{"formula": "SnSb2Te4 on BiBrTe", "xc": "r2SCAN+rVV10 with HSE06 band edges", "remark": "this method failed a lab check: barrier for holes", "valence band offset (bottom layer relative to the top layer) [eV]": -0.922}
{"formula": "2D heterostructure BiITe/In2Se3-oct", "xc": "r2SCAN+rVV10 with HSE06 band edges", "remark": "this method failed a lab check: barrier for holes", "valence band offset (bottom layer relative to the top layer) [eV]": -0.989}
{"formula": "2D heterostructure PtSeS/HgI₂", "xc": "r2SCAN+rVV10 with HSE06 band edges", "remark": "this method failed a lab check: barrier for holes", "valence band offset (bottom layer relative to the top layer) [eV]": 0.223}
{"formula": "2D heterostructure HfS₂/W₀.₂₅Mo₀.₇₅S₂", "xc": "r2SCAN+rVV10 with HSE06 band edges", "remark": "this method failed a lab check: barrier for holes", "valence band offset (bottom layer relative to the top layer) [eV]": 0.703}
{"formula": "2D heterostructure HgI₂/PtSTe", "xc": "r2SCAN+rVV10 with HSE06 band edges", "remark": "this method failed a lab check: barrier for holes", "valence band offset (bottom layer relative to the top layer) [eV]": 1.39}
{"formula": "2D heterostructure MgBr₂/ZrNCl", "xc": "r2SCAN+rVV10 with HSE06 band edges", "remark": "this method failed a lab check: barrier for holes", "valence band offset (bottom layer relative to the top layer) [eV]": 0.622}
{"formula": "2D heterostructure GeBi₂Te₄/GaS", "xc": "r2SCAN+rVV10 with HSE06 band edges", "remark": "this method failed a lab check: barrier for holes", "valence band offset (bottom layer relative to the top layer) [eV]": -1.45}
{"formula": "LaOCl on HgI2", "xc": "r2SCAN+rVV10 with HSE06 band edges", "remark": "this method failed a lab check: barrier for holes", "valence band offset (bottom layer relative to the top layer) [eV]": 1.57}
{"formula": "BN on MoTe2", "xc": "r2SCAN+rVV10 with HSE06 band edges", "remark": "this method failed a lab check: barrier for holes", "valence band offset (bottom layer relative to the top layer) [eV]": 1.67}
{"formula": "2D heterostructure MoTeS/W₀.₂₅Mo₀.₇₅S₂", "xc": "r2SCAN+rVV10 with HSE06 band edges", "remark": "this method failed a lab check: barrier for holes", "valence band offset (bottom layer relative to the top layer) [eV]": 0.0481}
{"formula": "2D heterostructure CdI₂/MgPSe₃", "xc": "r2SCAN+rVV10 with HSE06 band edges", "remark": "this method failed a lab check: barrier for holes", "valence band offset (bottom layer relative to the top layer) [eV]": 0.0727}
{"formula": "BN on BiITe", "xc": "r2SCAN+rVV10 with HSE06 band edges", "remark": "this method failed a lab check: barrier for holes", "valence band offset (bottom layer relative to the top layer) [eV]": 0.952}
{"formula": "2D heterostructure BiOCl/PtSe₂", "xc": "r2SCAN+rVV10 with HSE06 band edges", "remark": "this method failed a lab check: barrier for holes", "valence band offset (bottom layer relative to the top layer) [eV]": 2.33}
{"formula": "PtTeSe on PbI2", "xc": "r2SCAN+rVV10 with HSE06 band edges", "remark": "this method failed a lab check: barrier for holes", "valence band offset (bottom layer relative to the top layer) [eV]": -1.19}
{"formula": "CdCl2 on MoO3", "xc": "r2SCAN+rVV10 with HSE06 band edges", "remark": "this method failed a lab check: barrier for holes", "valence band offset (bottom layer relative to the top layer) [eV]": -0.666}
{"formula": "2D heterostructure LaOCl/SiH", "xc": "r2SCAN+rVV10 with HSE06 band edges", "remark": "this method failed a lab check: barrier for holes", "valence band offset (bottom layer relative to the top layer) [eV]": 2.50}
{"formula": "2D heterostructure BN/GeH", "xc": "r2SCAN+rVV10 with HSE06 band edges", "remark": "this method failed a lab check: barrier for holes", "valence band offset (bottom layer relative to the top layer) [eV]": 1.57}
{"formula": "2D heterostructure MoSeTe/PtTeSe", "xc": "r2SCAN+rVV10 with HSE06 band edges", "remark": "this method failed a lab check: barrier for holes", "valence band offset (bottom layer relative to the top layer) [eV]": -0.430}
{"formula": "InSe on ZrNCl", "xc": "r2SCAN+rVV10 with HSE06 band edges", "remark": "this method failed a lab check: barrier for holes", "valence band offset (bottom layer relative to the top layer) [eV]": -0.951}
{"formula": "2D heterostructure CH/ZrSe₂", "xc": "r2SCAN+rVV10 with HSE06 band edges", "remark": "unreliable, as it has next to no gap; this method failed a lab check: barrier for holes", "valence band offset (bottom layer relative to the top layer) [eV]": -0.275}
{"formula": "2D heterostructure BN/InSe", "xc": "r2SCAN+rVV10 with HSE06 band edges", "remark": "this method failed a lab check: barrier for holes", "valence band offset (bottom layer relative to the top layer) [eV]": 0.237}
{"formula": "2D heterostructure W₀.₇₅Mo₀.₂₅Te₂/GaS", "xc": "r2SCAN+rVV10 with HSE06 band edges", "remark": "this method failed a lab check: barrier for holes", "valence band offset (bottom layer relative to the top layer) [eV]": -2.01}
{"formula": "MoSTe on Mo0.25W0.75S2", "xc": "r2SCAN+rVV10 with HSE06 band edges", "remark": "this method failed a lab check: barrier for holes", "valence band offset (bottom layer relative to the top layer) [eV]": -1.16}
{"formula": "2D heterostructure PbO/HfS₃", "xc": "r2SCAN+rVV10 with HSE06 band edges", "remark": "this method failed a lab check: barrier for holes", "valence band offset (bottom layer relative to the top layer) [eV]": -0.988}